{"compound": "Ca6IrAg5", "space_group": "Cmmm", "system": "(010) surface, 7.6 Å film", "method": "HSEsol", "calculated VBM–CBM gap [eV]": 0.0}
{"compound": "Ru₃Ge₇", "space_group": "Im3̄m, No. 229", "system": "neutral missing Ge atom (VGe) (4-fold site), Ge-rich limit, 40-atom supercell", "method": "BEEF-vdW", "remark": "doubtful: it includes the strain energy of another functional's geometry", "E_f [eV]": 1.8}
{"compound": "Al₃Mo₂V₂", "space_group": "R3̄m, No. 166", "method": "AM05", "density of states within about 0.2 eV of the Fermi energy [states/eV per atom]": 0.769}
{"compound": "Al₂CuNi₃(100)", "space_group": "Cmmm, No. 65", "system": "5.2 Å thin film", "method": "LDA", "remark": "doubtful: it includes the strain energy of another functional's geometry", "surface energy σ [J/m^2]": 2.7}
{"compound": "NiZr₄Ge", "space_group": "I422, No. 97", "method": "HSE06", "remark": "doubtful: it includes the strain energy of another functional's geometry", "ΔEf [eV/atom]": -0.5}
{"compound": "ordered Ta₀.₅Nb₀.₅W(110)", "space_group": "Fm3̄m, No. 225", "system": "6.8 Å thin film", "method": "HSE06", "density of states within about 0.2 eV of the Fermi energy [states/eV per atom]": 0.742}
{"compound": "GaAl4PAs4", "space_group": "Cm", "system": "Ge substituting for As (next to 3 Al and 1 Ga), 1 in 20", "method": "r2SCAN", "calculated max. energy gap near EF [eV]": 1.555, "calculated energy of the lowest unoccupied state relative to the highest occupied state [eV]": 0.000}
{"compound": "CdS", "space_group": "R3m, No. 160", "system": "P-on-S substitution (PS) (site 3 of 3), site fraction 1/12", "method": "PBEsol", "remark": "doubtful: the moment doesn't fit the electron count, so bands are partly filled on this k-mesh", "cell spin magnetic moment [Bohr magnetons]": 0.554, "highest spin moment of any atom [Bohr magnetons]": 0.172}
{"compound": "In₄Bi₅AgAu₆", "space_group": "Fmmm, No. 69", "method": "PBEsol", "remark": "doubtful: the cell and its end members may not have kept one structure", "enthalpy of mixing ΔH_mix from the Pmmm end members Au₃Ag₃In₂ and Au₃Bi₃In₂ [meV atom⁻¹]": 27.73}
{"compound": "CrVTi₄N₆", "space_group": "C2/m, No. 12", "system": "neutral missing Ti atom (Va_Ti) (site 2 of 2), 24-atom supercell", "method": "r2SCAN", "remark": "doubtful", "density of states within about 0.4 eV of the Fermi energy [states/eV per atom]": 0.342, "spin polarization around the Fermi energy [%]": 2.66, "cell spin magnetic moment [Bohr magnetons]": 4.765, "highest spin moment of any atom [Bohr magnetons]": 2.383}
{"compound": "YNbAsO", "space_group": "P4/nmm", "method": "LDA", "calculated VBM–CBM gap [eV]": 0.0}
{"compound": "Y₂ZnGeN₄", "space_group": "Fmm2, No. 42", "method": "mBJ", "onset of the high-absorption region (α ≥ 10/μm) [eV]": 3.845, "reflectance R at λ = 589 nm [%]": 17.13, "optical constant n at 589 nm": 2.412, "extinction coefficient k at 589 nm": 0.000, "optical constant n at 193 nm": 2.162, "extinction coefficient k at 193 nm": 1.602}